Compound, Symmetry, System, Theory, Remark, Result
HfMoRe2, Fm-3m, -, r²SCAN, -, calculated band gap 0.0 eV
DyCuGa3, I-4m2, -, r²SCAN, -, mean atomic volume 17 Å3/atom
Ge4SiSe6, Cc, -, DD-r²SCANH with spin-orbit coupling, -, excess of the smallest direct bandgap over the fundamental bandgap at the DD-r2SCANH level 0.11 eV
Cu2BeGeTe4, I-42m, -, r²SCAN+rVV10, -, ρ_calc 5.90 g/cm³; signed distance to the hull of all other phases (positive above) 32 meV per atom; E_coh per atom 3.45 eV per atom
zinc blende beryllium telluride, -, -, "strained cells' levels (r²SCAN, without spin-orbit coupling)", -, DP constant for holes 2.1 eV
Cu2ZnGeTe2S2, P1, temperature: 300, Boltzmann equation in r²SCAN+rVV10, -, "mean κ_lat at T = 300 K obtained by solving the phonon Boltzmann equation with r2SCAN force constants 6.75 W m-1 K-1; κ_lat along the lowest-conductivity axis (T = 300 K, BTE, r²SCAN) 6.55 W m-1 K-1; κph anisotropy ratio (max/min, 300 K, r2SCAN-BTE) 1.08; mean relative phonon linewidth at 300 K (dispersion-corrected r2SCAN) 1.8 %; coherence fraction κC/(κP + κC) at 300 K from r2SCAN BTE calculations 1.11 %"
SrCa2Zn2, Cmmm, -, PBEsol, -, electrical resistivity of a square nanowire 8 nm wide at 300 K 23.5 uOhm cm
Co2GeAs, P21/c, "(10-1) surface plane, non-spin-polarized", r²SCAN, -, surface energy per unit area 1.7 J m-2
hexagonal YGaO3, P63cm, (21-30) surface plane, r²SCAN, -, surface energy per unit area 1.0 J m-2
BaPdBi, Pnma, -, r²SCAN, -, shear modulus G 21 GPa; tensile modulus 54 GPa
PrRh6Ge4, P-6m2, -, r²SCAN, -, average interband ε2 from 800 to 2500 nm 34.8; average C_abs/V of a small sphere in water (λ = 700–1350 nm) 4.3 μm² per μm³; average C_abs/V of a small sphere in water (λ = 400–700 nm) 13.6 μm² per μm³
WBSe, R-3m, -, r²SCAN+rVV10, -, mean atomic volume 14 Å3/atom
Tb5AsSe5, C2/m, (010) surface plane, r²SCAN, -, surface energy per unit area 0.6 J m-2
Cu2CdSnTe3S, Cm, -, r²SCAN+rVV10, -, ΔEf -0.3 eV per atom
HfHg6, P4/mmm, (100) surface plane, r²SCAN, perhaps lowered by a distortion, surface energy per unit area 0.5 J m-2
wolframite-type MnMoO4, P2/c, temperature: 300, "Boltzmann equation in PET-OMat, on a structure that the potential relaxed and DFT didn't", -, "mode-averaged relative phonon linewidth ⟨Γ/ω⟩ (MLFF + BTE, 300 K) 2.69 %; off-diagonal fraction κOD/κL at 300 K (phonon Boltzmann transport, MLFF) 9.16 %; Γ_4ph/Γ_total of heat-carrying modes (300 K, BTE, ML potential) 5.3 %; phonon MFP at 50% of cumulative κL at 300 K from the Boltzmann transport equation with an MLIP 10.2 nm"
CuIn3As2Se2, P-4m2, -, r²SCAN+rVV10, -, mean atomic volume 26 Å3/atom
Fe2Pt3Al, Cmmm, -, r²SCAN, -, ΔEf -0.6 eV per atom
LiSiB, F-43m, -, r²SCAN, -, B0 121 GPa
NbBr2Cl2, Immm, (121) surface plane, r²SCAN+rVV10, -, surface energy per unit area 0.2 J m-2
barium nickel tantalate, P-3m1, -, HSE06, -, calculated minimum vertical gap between the valence and conduction bands 5.10 eV
CaMgZnAs2, P3m1, -, r²SCAN+rVV10, -, B0 61 GPa
Ba2ScAs2, Ibam, -, PBEsol, -, ρ_calc 4.98 g/cm³; signed distance to the hull of all other phases (positive above) 39 meV per atom; DOS at EF 0.75 per eV per atom
TiTaMo, C2/m, -, "Ziman's formula (on r²SCAN's electron-phonon coupling, with PBEsol's spin-orbit correction)", -, "phonon-limited TCR at 300 K (r2SCAN, including any SOC correction) 0.371 % per K"